In the lab, unstrained MnNi3 (Cu3Au type, Pm-3m) shows a saturation moment per atom of 1.1 μB (0 K, ordered). Within MVS, Cu3Au-type MnNi3 (under uniaxial strain of +2% in the [110] direction) is found to have a net spin moment of 1.4 Bohr magnetons per atom.
Ni4Mn3Cu (Fmm2) was studied in PBEsol (remark: doubtful), where its net spin moment equals 0.4 Bohr magnetons per atom.
MnSnS4 (P2/m) ([010]–[001] shear strain: +4.5%) was studied in optB88-vdW, where its net spin moment equals 0.5 Bohr magnetons per atom.
KNdSe2 (R-3m) was studied in TASK, where its net spin moment equals 0.8 Bohr magnetons per atom.
Within PBEsol+U, CsLiMnTe2 (I-4m2) (remark: not the ground state) is found to have a net spin moment of 1.0 Bohr magnetons per atom.
Within HSE06, TiMnAlGa (I4/mmm) is found to have a net spin moment of 1.0 Bohr magnetons per atom.
CoNi2 (I4/mmm) was studied in PBEsol, where its net spin moment equals 1.0 Bohr magnetons per atom.
Within OFR2, CrCu3 (Pm-3m) is found to have a net spin moment of 0.0 Bohr magnetons per atom.
ZrVRu2 (P4/mmm) was studied in LDA (VWN), where its net spin moment equals 0.1 Bohr magnetons per atom.
TiCo2Al2 (I4/mmm) (at a pressure of 2 GPa) was studied in PBEsol+SOC, where its net spin moment equals 0.5 Bohr magnetons per atom.
Within TASK, VCo3Al2 (P4/mmm) (under uniaxial strain of -1.2% in the [001] direction) is found to have a net spin moment of 0.4 Bohr magnetons per atom.
Within PBEsol, NbCo5 (P-62m) (at the lattice parameters of MnCo5) is found to have a net spin moment of 0.6 Bohr magnetons per atom.
Na2MnSnS4 (I-4) (ε_biax = +2% in the (001) plane) was studied in r²SCAN, where its net spin moment equals 0.0 Bohr magnetons per atom.
Within r²SCAN, Rh5Co (P4/mmm) (at a pressure of 3 GPa) (remark: doubtful) is found to have a net spin moment of 0.0 Bohr magnetons per atom.
CuAgBr2Cl2 (C2) was studied in r2SCAN+D3(BJ) (remark: not the ground state), where its net spin moment equals 0.2 Bohr magnetons per atom.
Mg2LaScMn4Al2 (C222) was studied in LDA, where its net spin moment equals 0.5 Bohr magnetons per atom.